Simulation summary

formula	symmetry	functional	net magnetic moment μ [μ_B/atom]
hexagonal Tl3PO4	No. 173	DFT-r2SCAN	0.00